First-principles data

1. clean NiSi(010) (Pnma setting, b the shortest axis), I atom (bonded to 2 Ni of the surface) of reacted SiH2I2 (split into SiH2 (on Ni and Si), I (on Ni) and I (on Si)), 0.89 nm⁻² coverage: r²SCAN+rVV10 (remark: the thin slab distorts; the surface is metastable, as it has a lower form; other products may be lower) minimum adsorbate–substrate bond length d(I–Ni) 2.61 Å, maximum bond length r_max(I–Ni_surf) 2.72 Å, height z (z = 0 at the top heavy atom of the adsorbate-free surface) 2.1 Å